With RPBE, we obtain for Cu at the Σ13 (431)[-111] symmetric tilt grain boundary in bcc Mo (0.99 solute atoms per nm²) (remark: the same calculation in r2SCAN missed its lab check) a segregation energy from its most stable site in bulk Mo (negative if bound) (most stable site) of -0.60 eV.
With CCSD(T)//ωB97X-D3(BJ), we obtain for the gas-phase addition reaction of WO₂Cl₂ with NH₃ giving W(NH₂O)(OH)Cl₂ (remark: not checked against measurements; strong spin-orbit coupling is left out) a reaction enthalpy at 298 K of 311.1 kJ/mol.
With optB88-vdW//r²SCAN+rVV10, we obtain for HfCl4 adsorbed on a full inhibitor layer of butylamine (bound by BuNH2 → C4H10N* + ½ H2; 6.1 per nm²), less one molecule per cell, on bare Cu(111) (1.48 nm² cell) (remark: not checked against measurements; the adsorbed precursor has a lower state, perhaps behind a barrier) a molecular adsorption energy (negative if bound) of -0.66 eV.
Calculations on an O atom (bonded to 3 In; 3.04 Å from the defect) at an O vacancy (charge 0; the missing O was bonded to 4 In; nearest metals In at 1.9 Å, In at 2.1 Å, In at 2.2 Å, In at 2.6 Å and In at 3.6 Å) in indium gallium oxide (amorphous, 2 In per 1 Ga) with LAK on r²SCAN geometries (remark: such values missed their lab check; a learned potential made the glass; it may ionize in a larger cell) yield a quadrupole coupling C_Q of ¹⁷O of 4.95 MHz.
Calculations on the reaction Ru(cymene)(chd) → Ru(cymene)* + chd (Ru(cymene)(chd) = (1,3-cyclohexadiene)(p-cymene)ruthenium) on W native oxide, modeled as a-WO₃ with 4.1 OH/nm² (1.46 nm² cell) with optB88-vdW//r²SCAN+rVV10 (remark: r2SCAN+rVV10 missed its lab check on barriers; a lower path may exist; an electron probably moves on adsorption; from a constrained structure, not a true saddle; one patch of a glass that a learned potential made; the adsorbed molecule is an ion) yield an activation barrier (from the adsorbed state) of 1.83 eV.
With r²SCAN+rVV10, we obtain for the reaction MoO2Cl2 → MoO2Cl* + Cl* at a full inhibitor layer of aniline (bound by aniline → C6H6N* + ½ H2; 4.5 per nm²), less one molecule per cell, on bare TiN(100) surface (1.78 nm² cell) (remark: not checked against measurements) a transition-state energy (relative to the separated reactants) of -3.21 eV, an activation barrier (from the adsorbed state) of 0.75 eV, a shift of the transition-state energy by the inhibitor (inhibited less uninhibited surface, each at its best site) of 0.74 eV and a reaction energy (from the separated reactants to the adsorbed products) of -3.22 eV.
Calculations on the reaction [Ni(H₂O)₆]²⁺ + C₃H₄N₂ ⇌ [Ni(C₃H₄N₂)(H₂O)₅]²⁺ + H₂O in aqueous solution (ligand, in any protonation state: imidazole) with r²SCAN-D4/SMD//B3LYP-D4 with 12 explicit outer waters (remark: the same calculation in ωB97M-V/SMD missed its lab check; the method's mean absolute error on like measurements is 1.9 log units) yield a log10 of the binding constant at 25 °C of 4.7.
With transition-state theory on ωB97M-V//r²SCAN+rVV10, we obtain for the reaction O-Hf(NEt2)3* + NH3 → O-Hf(NH2)(NEt2)2* + HNEt2 (co-reactant's ligand exchange; following O-H* + Hf(NEt2)4 → O-Hf(NEt2)3* + HNEt2; the grafted Hf is bonded to one O and one OH of the surface) on alpha-cristobalite SiO₂ (101) surface, single silanol coverage 4.9 /nm² (1.63 nm² cell) (remark: r2SCAN+rVV10 missed its lab check on barriers; a higher saddle may lie on the way; a lower path may exist) a log10 of the rate constant of crossing the barrier in s⁻¹ (from the adsorbed state, 300 °C) of 2.9 and a log10 of the rate constant of crossing the barrier in s⁻¹ (from the adsorbed state, 400 °C) of 4.4.
Calculations on a surface Zn atom (bonded to 3 O, and to O of the adsorbate; 2.7 Å below the adsorbate-free surface's top heavy atom) beside intact adsorbed H2O2 on clean amorphous InGaZnO₄ (coverage 0.86 per nm²) with r²SCAN ΔSCF on r²SCAN+rVV10 geometries (remark: its lab check passed, but had no case like this; one small patch, and a learned potential made the glass; its calibration, in a metal, may not carry over; at best metastable, as a reacted form is lower) yield a core-level Zn 2p3/2 binding energy (from the vacuum level of the adsorbate-free surface, calibrated to one measured line) of 1027.26 eV.
Calculations on a pair of neutral Pd and Tl atoms in vacuum (lowest electronic state found, relative to the separate atoms) with scalar-relativistic ωB97M-V (remark: not checked against measurements; lacks spin-orbit coupling, which matters here) yield an interaction energy (1.8 Å apart) of 8.127 eV, an interaction energy (2 Å apart) of 1.901 eV, an interaction energy (2.2 Å apart) of -0.583 eV and an interaction energy (2.4 Å apart) of -1.429 eV.
With HSE, we obtain for a fluorine dopant on an oxygen site complexed with the oxygen vacancy in rutile germania (P4₂/mnm) (in its lowest form at each charge) (remark: the supercell may bias an open shell's anisotropy; not checked against measurements) a slope of the formation energy with tensile biaxial strain in the (001) plane (charge 0) of -281 meV/% and a slope of the formation energy with tensile strain under uniaxial stress along [100] (charge 0) of -77 meV/%.
With r²SCAN+rVV10, we obtain for a free-standing (111) slab of monoclinic (P21/c) ZrO₂ with 4 cation layers (bare) (remark: the same calculation in HSE06 missed its lab check; the k-mesh can miss a band edge) an ionisation energy (from the bulk band edge, mean of both faces) of 7.23 eV.
With PBE0-D3(BJ)/SMD//B3LYP-D4, we obtain for aqueous ring-opening hydrolysis of Si(OH)₂NH(SiH₂NH)₂ (a cluster representing silicon nitride) via H₃PO₄-assisted Si–N cleavage at Si(OH)₂-NH (3 further explicit waters, etchant at 1 mol/L, associative path) (remark: this method missed its lab check) a Gibbs energy of the fourth transition state relative to the separated reactants (Si-N breaks, 25 °C) of 33.6 kJ/mol and a Gibbs energy of the product complex relative to the separated reactants (25 °C) of -32.0 kJ/mol.
Calculations on the gas-phase reaction SiHMe(OEt)2 + H2O → SiHMe(OH)(OEt) + EtOH with PBE0-D3(BJ) (remark: not checked against measurements) yield a reaction enthalpy at 298 K of 4.5 kJ/mol and a reaction entropy at 298 K and 1 bar of 24 J/(mol K).
With r²SCAN, we obtain for zinc-blende-type ZnO alloyed with Sr at a cation fraction of 16.7% (stress-free, one quasi-random Zn40Sr8O48 cell) (remark: not checked against measurements) a lattice constant a of 4.692 Å.
With HSE, we obtain for an interstitial hydrogen atom in theta-aluminum oxide (charge 0, spin 1/2, about Cs symmetry, nucleus: O with 3 Al at 1.77 to 1.87 Å, 2.21 Å from the atom with the most spin, mean of 2 alike) (remark: this charge is never the stable one) an isotropic ¹⁷O hyperfine coupling a of -38.6 MHz, an axial ¹⁷O hyperfine coupling b (A∥ = a + 2b) of -7.32 MHz, a quadrupole coupling eQVzz/h of ¹⁷O of 2.93 MHz, a field-gradient asymmetry η of 0.13, a net spin on the atom (in its Voronoi cell) of 0.041 electrons and a net s spin on the atom (in its PAW sphere) of 0.005 electrons.
Calculations on K on Ti's site in anatase TiO2 (I41/amd) with r²SCAN (remark: this charge state isn't settled) yield a distance from the K atom to its nearest neighbour, O (charge +3) of 2.50 Å, a displacement of the K atom from the lattice site (charge +3) of 1.38 Å, a distance from the K atom to its nearest neighbour, O (charge +2) of 2.48 Å, a displacement of the K atom from the lattice site (charge +2) of 1.39 Å, a distance from the K atom to its nearest neighbour, O (charge -1) of 2.35 Å and a displacement of the K atom from the lattice site (charge -1) of 1.10 Å.
With PBEsol + SOC + Landauer transport, we obtain for the bcc W(110) / C54 TiSi2(001) junction (listed from the bottom up, matched at 11:4 surface cells, strained by up to 1.7%, each crystal's close-packed rows turned from the last one's by 12°, with a the shortest axis and c the longest) (remark: the same calculation in r2SCAN missed its lab check on sharp joins of pure metals; an idealized interface) a specific resistance of 2.05 fΩ m², a mean electron reflection probability (incident from the lower W) of 63.4 %, a mean electron reflection probability (incident from the upper TiSi2) of 48.3 % and a Landauer conductance per area of 0.2730 ×10¹⁵ S/m².
With r²SCAN, we obtain for Ga migration by the vacancy mechanism in NiAl (Pm-3m) (on Ni's site, paired with a vacancy of Ni) a Bader charge of Ga (at the transition state) of -1.15 e, a magnetic moment of Ga (at the transition state) of 0.0 μB, a relaxation volume (at the transition state) of 10.4 Å³, a shortest Ga-Al distance (at the transition state) of 2.57 Å and a shortest Ga-Ni distance (at the transition state) of 2.60 Å.
With GGA-PBEsol, we obtain for HfO₂ (polar orthorhombic Pca2₁) doped with Ca on 3.12% of the cation sublattice and charge-balanced by vacancies on 1.56% of O sites (clamped to the polar phase's (001) plane at +2% biaxial strain, in its own lowest orientation, one quasi-random Hf31CaO63 cell) (remark: not checked against measurements) an energy relative to the polar Pca21 film of -14.8 meV per formula unit.
Calculations on orthorhombic PtSn₄ (Ccce) (r2SCAN structure, axes c < a < b) with LAK yield a ballistic conductance per area (across the (111) plane) of 0.262 ×10¹⁵ S/m².
With r²SCAN, we obtain for C at the coincidence boundary between Ru (0001) and trigonal α-quartz SiO₂ (0001) terminated by O (one solute atom per 0.82 nm², matched at 13:4 surface cells, rotated by 13.9°, SiO2 strained by -0.9% and -0.9%) (remark: not checked against measurements; an idealized interface, with no sites tried inside the SiO2; the fracture surfaces are metastable; the bare oxygen-rich face may have a lower form) a free-surface segregation energy from an interstitial site in bulk Ru (negative if bound) (solute on the Ru fracture surface) of -1.73 eV.
Calculations on polar orthorhombic (Pca21) ZrO2 with La on 6.25% of the cation sites and compensating vacancies on 1.56% of the O sites, with the dopants filling adjacent cation planes in turn, normal to the polar phase's c axis (stress-free, Zr30La2O63 cell, uniform polarization reversal with oxygen crossing the cation planes, through Pbcm) with r²SCAN+rVV10 yield a volume per cation site (at the transition state) of 33.83 Å³ and a computed band gap (at the transition state) of 3.72 eV.
With r²SCAN+rVV10, we obtain for a slab model of the antipolar orthorhombic Pbca Hf₀.₅Zr₀.₅O₂ (010) surface (free-standing, 6 cation layers) (indexed on a 10.0 × 5.2 × 5.1 Å cell, Hf and Zr in alternate planes, bare) (remark: not checked against measurements) a surface energy (mean of both faces) of 2.09 J/m², an energy relative to the bulk monoclinic (P21/c) phase of 573.3 meV per cation, an energy of the crystal that it was cut from relative to the bulk monoclinic (P21/c) phase of 21.6 meV per cation and a magnitude of the difference between its faces' vacuum levels of 0.90 eV.
Calculations on the etch step (*N)2(*NH)SiF + HF(g) → (*N)2SiF2···*NH2 (HF adding across the Si-N back bond (to *NH); biaxially strained by +2%) on β-Si3N4(0001) with 6.0 NH2 and 6.0 NH per nm² (1.56 nm² cell) with r²SCAN+rVV10 yield a change in the cell's outward dipole (with the products adsorbed, from the surface before the step) of -0.14 e Å.
With CCSD(T)//ωB97X-D3(BJ), we obtain for the gas-phase ion-pair dissociation e⁻ + SiH₂I → SiHI⁺ + H⁻ + e⁻ (remark: not checked against measurements) a thermochemical threshold energy at 0 K of 10.54 eV.
With LAK on r²SCAN geometries, we obtain for an O atom (bonded to 4 In; 3.27 Å from the defect) at interstitial H (charge -1; as a hydroxyl; nearest metals Ga at 2.5 Å, In at 2.6 Å, In at 2.8 Å, In at 2.9 Å and In at 3.0 Å) in amorphous In-Ga oxide (In:Ga = 1:1) (remark: such values missed their lab check; a learned potential made the glass; metals trap two of the electrons, and in HSE06 such forms are almost never as stable as charge +1; includes a lasting rearrangement of the glass) a quadrupole coupling C_Q of ¹⁷O of 2.18 MHz.
With PBE0-D3(BJ)//ωB97X-D3(BJ), we obtain for the gas-phase dissociation MoCl2(OEt) → MoCl(OEt) + Cl (remark: not checked against measurements) a bond dissociation energy at 0 K of 4.22 eV.
With ωB97X-D3(BJ), we obtain for gaseous ZrF4(py) (name: tetrafluoro(pyridine)zirconium) a largest F-Zr-N angle of 177 degrees.
With r²SCAN, we obtain for near-interface H interstitial in SiO₂/Si(110) (5.2 Å into the amorphous SiO2 from interface 2, bonded to 1 O at charge +1, bonded to 1 Si at charge -1, Fermi level at the VBM of Si, against H2 molecules) (remark: one site in one model; its depth differs with its charge; not checked against measurements) a formation energy (charge +1) of 0.74 eV and a formation energy (charge -1) of 2.64 eV.
With r²SCAN, we obtain for substitutional Sb at a Si dangling-bond site back-bonded to three N atoms near the SiO₂/Si₃N₄ interface (6.8 Å into the amorphous Si3N4 from interface 1) (remark: one site in one model; not checked against measurements) a passivation reaction energy (negative if exothermic) exchanging atoms with rhombohedral Sb and Si (Fermi level at mid-gap of amorphous Si3N4) of 2.85 eV.
Calculations on D022 TaPd₃ with TASK (remark: not checked against measurements) yield a ballistic conductance per area (across the (001) plane) of 0.438 ×10¹⁵ S/m², a ballistic conductance per area (across the (100) plane) of 0.510 ×10¹⁵ S/m², a ballistic conductance per area (across the (110) plane) of 0.552 ×10¹⁵ S/m², a ballistic conductance per area (across the (101) plane) of 0.495 ×10¹⁵ S/m², a ballistic conductance per area (across the (111) plane) of 0.539 ×10¹⁵ S/m² and a ballistic conductance per area (mean over all planes) of 0.502 ×10¹⁵ S/m².